Simulation summary

AlB2N2P [P-6m2], at 3 GPa; LDA; calculated E_g 0.00 eV
Li2AgBi [Cmcm, #63]; HSE06@PBE (remark: doubtful: the step to a band edge, which was taken from another method's bands, may not hold here); calculated E_g 0.43 eV
sodium plumbite [C2/c, #15], cell parameters taken from Ag2PbO2; vdW-DF2; calculated E_g 1.74 eV
LiMnF4 [I41/amd]; GGA-PBE (remark: not the ground state; doubtful); calculated E_g 1.43 eV
ScLaBiAlO6 [R3, #146]; BLYP; calculated E_g 2.70 eV
AgPd6AuSn4 [P-3m1, #164], under an applied pressure of 3 GPa; GGA-PBEsol; calculated E_g 0.00 eV
Y2Sc2GaN5 [C2/m]; SCAN; calculated E_g 0.93 eV
hydrogen chloride [I4mm, #107], under an applied pressure of 4 GPa; r²SCAN+D3(BJ); calculated E_g 4.91 eV
tetragonal caesium superoxide, +1% equibiaxial strain in (001); SCAN; calculated E_g 0.00 eV
GaAlN2 [P3m1, #156], -1% equibiaxial strain in (0001); GGA-PBE; calculated E_g 2.88 eV
AlTaO4 [P2/c], at 3 GPa; GGA-PBE; calculated E_g 3.66 eV
Mo3Fe3Ga2C2 [P-4m2, #115]; GGA-PBE; calculated E_g 0.00 eV
zinc-blende ZnS, +1.6% axial strain in the [111] direction; GW (G₀W₀@PBE); calculated E_g 3.25 eV [observed: unstrained ZnS (β, F-43m): band gap 3.54 eV (300 K)]
fluorite-type chromium(II) hydride, cell parameters taken from VH2; GGA-PBE; calculated E_g 0.00 eV
BeZnSeTe [Pmm2], +2.4% biaxial strain in the (100) plane; GW (G₀W₀@PBE); calculated E_g 2.09 eV
Ag4SbAs [P4mm, #99], +3% uniaxial deformation along [100], cell otherwise fixed; GGA-PBE; calculated E_g 0.00 eV